Calculated properties

Task: estimate the r²SCAN result for Cr3 Mn1 W2 in Amm2, #38.
Answer: formation energy per atom 0.29 eV/atom

Task: estimate the HSE06 result for F6 Sn1 Sr1 in R-3, #148 (remark: doubtful).
Answer: m_h* (harmonic average over directions) 6.029 mₑ

Q: What does HSE06 give for Co1 Ni1 Si2 Zr1 in I-4m2, #119?
A: The D(E) averaged from about 0.2 eV below to about 0.2 eV above E_F is 0.242 states/eV per atom, the spin polarisation in the vicinity of the Fermi level is 16.74 % and the maximum site-projected spin moment is 1.515 μB.

Q: What does MACE-MPA-0 (machine-learned potential) give for La4Pt3O8 in I4/mmm?
A: The wavenumber of the lowest-lying optical phonon at the Brillouin zone centre (negative if imaginary) is -168.2 cm-1.

Q: What does PBEsol give for Ge4 Sc1 V4 Zr3 in I4mm, #107?
A: The formation energy per atom is -0.72 eV/atom.

Task: estimate the HLE17 result for Ir1 K1 Te2 in P-3m1, #164.
Answer: electron effective mass m* 0.35 mₑ

Task: estimate the HSE06 result for In6N3PAs2 in P31m.
Answer: D(E) averaged from about 0.4 eV below to about 0.4 eV above E_F 0.098 states/eV per atom

Task: estimate the PBEsol result for Ag1 Li1 Pd6 Pt4 in I4/mmm, #139.
Answer: D(E) averaged from about 0.4 eV below to about 0.4 eV above E_F 1.255 states/eV per atom, arithmetic mean of the Voigt and Reuss shear moduli 62.16 GPa, Young's modulus (Voigt–Reuss–Hill average) 167.9 GPa, single-crystal elastic constant C11 240.5 GPa, single-crystal elastic constant C12 170.4 GPa and single-crystal elastic constant C13 159.8 GPa

Task: estimate the optB86b-vdW result for MoS2 in P63mc.
Answer: D(E) averaged from about 0.2 eV below to about 0.2 eV above E_F 0.434 states/eV per atom

Q: What does MACE-MPA-0 (machine-learned potential) give for Hg2 S1 Se1 Sn1 Te1 in P21, #4 (P = 2 GPa)?
A: The volume per atom is 25.9 Å³ per atom.

Task: estimate the HSE06 result for MgHgO2 in C2/c.
Answer: volume per atom 13.1 Å³ per atom

Q: What does PBEsol give for Au2 P2 Zr1 in P-3m1, #164?
A: The D(E) averaged from about 0.2 eV below to about 0.2 eV above E_F is 0.151 states/eV per atom.

Task: estimate the r2SCAN+D3(BJ) result for Nb1 Pd1 S4 Se2 Ta1 in Cm, #8.
Answer: average bond length from Ta to its 7 closest atoms 2.534 Å and average bond length from Nb to its 7 closest atoms 2.542 Å

Q: What does r²SCAN give for YbHgSn in P63mc (+2% biaxial strain in the (0001) plane)?
A: The mass density is 10.33 g/cm3, the mean NN distance is 3.008 Å, the shortest center-to-vertex distance in the Sn coordination polyhedron is 2.934 Å and the distance from tin to the furthest atom in its first coordination sphere is 3.540 Å.

Task: estimate the rVV10 result for S2 Se4 Ti3 in P3m1, #156 ((0001) plane strained biaxially by +0.5%).
Answer: volume per atom 21.7 Å³ per atom

Q: What does r²SCAN give for Mn1 Ni1 Sr1 Zn1 in R3m, #160 (remark: without LO-TO splitting)?
A: The top zone-centre optical mode is 236 cm-1.